Calculated properties

- (110)-oriented cobalt monoboride surface (I41/amd), slab thickness = 6.2 Å: LDA vacuum work function 5.54 eV